cadmium tin phosphide chalcopyrite by HISS -> theoretical band gap 1.67 eV; vs expt.: band gap 1.23 eV (77 K, direct, A transition, photoluminescence)
Mg3O5Sr2 [Immm, no. 71], +1.6% uniaxial strain along [001] by SevenNet-l3i5+D3(BJ) (machine-learned potential) -> energy relative to the unstrained cell 1.813 meV/atom, uniaxial stress, positive in tension 2.755 GPa